Calculated properties

compound	symmetry	case	measured	functional	result
hexagonal intermetallic Ag2Sn	P-62m	-	-	r²SCAN	a 8.161 Å; c 3.114 Å
calcite CaCO3	-	S dopant on an O site, 1/24 substitution	-	HSE	a 5.049 Å; c 17.43 Å; average distance from the dopant site to its nearest neighbor 1.718 Å; relative variation of the volume per atom 3.368 %
NiAs-type AlP	P63/mmc	In substituting for Al, 1 in 18	-	r²SCAN	a 3.610 Å; c 5.760 Å; ⟨d_NN⟩ (dopant site, 6-fold coordination) 2.634 Å; relative variation of the volume per atom 2.000 %
triclinic intermetallic PdCo2Sn4	P-1	-	-	r²SCAN	a 4.115 Å; b 5.163 Å; c 6.605 Å; volumetric mass density 8.954 g/cc; average nearest-neighbour interatomic distance 2.620 Å; average nearest-neighbor distance around Co (CN = 10) 2.673 Å
tetragonal intermetallic FeCo3Pt4	I4/mmm	Cu dopant on a Co site (next to 4 Co and 8 Pt), 1/12 substitution	-	GGA-PBEsol	a 5.343 Å; c 7.348 Å; ⟨d_NN⟩ (dopant site, 12-fold coordination) 2.670 Å; relative variation of the volume per atom 0.176 %
La2Pd4InSi3	P-4m2	-	-	r²SCAN	a 4.323 Å; c 10.37 Å
triclinic HgCdC4N4Se4	P1	-	-	r²SCAN	a 4.635 Å; b 8.643 Å; c 8.644 Å
trigonal CaH2CdO2Cl2	P3m1	-	-	HSE	a 3.767 Å; c 10.32 Å
cubic intermetallic CaYAgCu	F-43m	-	-	r²SCAN	a 7.127 Å
tetragonal strontium manganese platinum silicide Sr2MnPt3Si4	P-4m2	Ga dopant on a Si site (site 3 of 3), x_Ga = 12.5%	-	GGA-PBEsol	a 4.224 Å; c 10.12 Å; ⟨d_NN⟩ (dopant site, 5-fold coordination) 2.571 Å; relative variation of the volume per atom 1.435 %
hexagonal intermetallic HfPdNiAl	P6_3mc	-	-	r²SCAN	a 4.160 Å; c 8.299 Å
cubic ScRa2SbO6	Fm-3m	Mg dopant on a Sc site, 1/4 substitution	-	r²SCAN	a 8.329 Å; ⟨d_NN⟩ (dopant site, 6-fold coordination) 2.176 Å; relative variation of the volume per atom 0.188 %
rhombohedral magnesium chromium vanadium sulfide MgCr3VS8	R3m	Ti dopant on a Cr site, 1/6 substitution	-	r²SCAN	a 7.076 Å; c 16.93 Å; ⟨d_NN⟩ (dopant site, 6-fold coordination) 2.450 Å; relative variation of the volume per atom 0.841 %
tetragonal intermetallic Hf4Pd	I4/mmm	Mo dopant on a Hf site (13-fold site), 1/20 substitution	-	r²SCAN	a 3.168 Å; c 20.18 Å; ⟨d_NN⟩ (dopant site, 13-fold coordination) 3.085 Å; relative variation of the volume per atom -1.425 %
tetragonal intermetallic RuSn2	I4/mcm	Bi dopant on a Ru site, 1/8 substitution	-	r²SCAN	a 6.502 Å; c 5.888 Å; ⟨d_NN⟩ (dopant site, 10-fold coordination) 3.039 Å; relative variation of the volume per atom 5.650 %
TiRh2Sn	I4/mmm	-	-	r²SCAN	a 4.121 Å; c 7.308 Å; volumetric mass density 9.964 g/cc; average nearest-neighbour interatomic distance 2.754 Å; shortest interatomic distance 2.754 Å
orthorhombic Cu2GeSe3	Imm2	Te substituting for Se (next to 2 Cu and 2 Ge), 1 in 15	-	r²SCAN	a 3.997 Å; b 11.77 Å; c 5.583 Å; ⟨d_NN⟩ (dopant site, 4-fold coordination) 2.603 Å; relative variation of the volume per atom 1.481 %
rhombohedral intermetallic AgAl6	R-3m	Pb dopant on an Ag site, 1/4 substitution	-	r²SCAN	a 2.876 Å; c 48.87 Å; ⟨d_NN⟩ (dopant site, 12-fold coordination) 2.953 Å; relative variation of the volume per atom 3.395 %
InAsS3	-	two-dimensional (2D) nanosheet	-	r²SCAN	a 3.694 Å; b 6.367 Å; z_max − z_min of the atomic positions 6.362 Å
KSnFBr2	P21/m	-	-	r²SCAN+D3(BJ)	a 7.808 Å; b 4.246 Å; c 8.639 Å
Pd7Au3	C2/m	-	-	r²SCAN	a 14.39 Å; b 3.963 Å; c 5.620 Å; volumetric mass density 14.10 g/cc; average nearest-neighbour interatomic distance 2.795 Å; cell angle beta (conventional cell) 101.1 degrees
triclinic palladium selenide Pd3Se4	P-1	Te dopant on a Se site (5-fold site), 1/20 substitution	-	GGA-PBEsol	a 3.867 Å; b 6.365 Å; c 6.524 Å; ⟨d_NN⟩ (dopant site, 5-fold coordination) 2.688 Å; relative variation of the volume per atom 1.063 %
rhombohedral SnSi6C2Ge5	R3m	Pb dopant on a Si site (site 5 of 6), 1/18 substitution	-	r²SCAN	a 3.788 Å; c 65.22 Å; ⟨d_NN⟩ (dopant site, 4-fold coordination) 2.590 Å; relative variation of the volume per atom 1.980 %
Mg4Zn3	R-3	Cu substituting for Mg (next to 8 Mg and 6 Zn), 1 in 16	-	r²SCAN	a 12.25 Å; c 5.665 Å; ⟨d_NN⟩ (dopant site, 14-fold coordination) 2.980 Å; relative variation of the volume per atom -2.909 %
Ga6Se5S	-	two-dimensional (2D) nanosheet	-	r²SCAN	a 3.741 Å; b 19.42 Å; z_max − z_min of the atomic positions 4.796 Å
Hf2Si	I4/mcm	-	a = 6.553, c = 5.186 Å (Al2Cu type)	r²SCAN	a 6.558 Å; c 5.170 Å
tetragonal ordered In0.6Al0.4Sb	I-4m2	-	-	HSE	a 4.521 Å; c 31.96 Å; volumetric mass density 5.121 g/cc; average nearest-neighbour interatomic distance 2.755 Å; shortest interatomic distance 2.697 Å
Ti2Zr2MoC5	R3m	-	-	r²SCAN	a 3.172 Å; c 38.88 Å
chalcopyrite-type ZnGeP2	-	Br dopant on a P site, 1/16 substitution	-	r²SCAN	a 5.455 Å; c 10.93 Å; ⟨d_NN⟩ (dopant site, 4-fold coordination) 2.661 Å; relative variation of the volume per atom 2.075 %
trigonal Ga5InN3As3	P3m1	-	-	r²SCAN	a 3.627 Å; c 18.29 Å
trigonal Mo2W2S5Te3	P3m1	-	-	r²SCAN+D3(BJ)	a 3.303 Å; c 26.01 Å
monoclinic Bi2Sb4Se4Te5	Cm	-	-	r²SCAN+D3(BJ)	a 20.34 Å; b 4.211 Å; c 14.03 Å; volumetric mass density 6.640 g/cc; average nearest-neighbour interatomic distance 2.893 Å; cell angle beta (conventional cell) 129.3 degrees